{"compound": "BaCu6P2", "space_group": "P4/mmm, no. 123", "system": "start: r²SCAN", "method": "G0W0@r²SCAN", "τ_e at 2 eV (G₀W₀) [fs]": 8.3, "inelastic mean free path of electrons at 2 eV from one-shot GW [nm]": 4.6, "G0W0 quasiparticle lifetime of holes 2 eV below the Fermi level [fs]": 12.7, "inelastic mean free path (IMFP) of 2 eV holes from G₀W₀ [nm]": 1.3, "inelastic mean free path of electrons at 5 eV from one-shot GW [nm]": 1.6}
{"compound": "langasite-type calcium tantalum gallium silicate", "method": "Boltzmann equation in r²SCAN", "average phonon linewidth-to-frequency ratio at room temperature from the Boltzmann transport equation with r2SCAN [%]": 13.44}
{"compound": "Bi3InTe6", "space_group": "Cm", "method": "r²SCAN+rVV10", "formation energy from the elements [eV per atom]": -0.29}
{"compound": "Nb2MoRu", "space_group": "Fm-3m, no. 225", "method": "r²SCAN", "K_0 [GPa]": 241}